K₂Pb₂S₃ (C2/m, no. 12) | BEEF-vdW | mean atomic volume: 35 A^3/atom